Q: What does DFT-PBEsol give for Sn replacing Ge in Ta2Ge in I4/mcm, no. 140 (with 25% tin)?
A: The density of states within about 0.4 eV of the Fermi energy is 0.619 states/eV per atom.

Q: What does OFR2 give for Ta2Pt9In in P4/mmm, no. 123?
A: The density of states within about 0.4 eV of the Fermi energy is 0.646 states/eV per atom.

Q: What does DFT-PBEsol give for Be replacing Al in C11b Cr2Al in I4/mmm, no. 139 (with 20% beryllium)?
A: The density of states within about 0.4 eV of the Fermi energy is 0.776 states/eV per atom.

Task: estimate the DFT-PBEsol result for CrTiZrN3 in I4mm, no. 107.
Answer: density of states within about 0.4 eV of the Fermi energy 0.383 states/eV per atom, DOS spin polarization near EF -6.47 % and largest atomic spin magnetic moment 2.058 μB